interstitial oxygen close to the interface of o-Hf0.5Zr0.5O2(100) with amorphous SiO2, 0.2 Å into the orthorhombic Hf0.5Zr0.5O2 from interface 1, bonded to 1 Hf + 2 Zr at charge +1, bonded to 1 Hf + 2 Zr at charge -2 by DFT-HSE06 (remark: one site in one model; a metastable level; the defect moves or rebonds away from this site; this method missed its lab check; includes rebonding) => unrelaxed -1 → -2 transition level above the valence band of orthorhombic Hf0.5Zr0.5O2 3.15 eV, lattice relaxation energy following the vertical -1 → -2 transition 1.95 eV, configuration coordinate displacement ΔQ for the -1/-2 transition 7.1 amu^½ Å
an O vacancy near the interface of orthorhombic Hf0.5Zr0.5O2(100) on amorphous Al2O3, 2.1 Å into the orthorhombic Hf0.5Zr0.5O2 from interface 1, at a site bonded to 2 Hf + 1 Zr by DFT-HSE06 (remark: one site in one model; this method missed its lab check) => unrelaxed +2 → +1 transition level above the valence band of orthorhombic Hf0.5Zr0.5O2 5.28 eV, lattice relaxation energy following the vertical +2 → +1 transition 1.17 eV, unrelaxed +1 → +2 transition level above the valence band of orthorhombic Hf0.5Zr0.5O2 2.85 eV, lattice relaxation energy following the vertical +1 → +2 transition 1.26 eV, configuration coordinate displacement ΔQ for the +2/+1 transition 3.6 amu^½ Å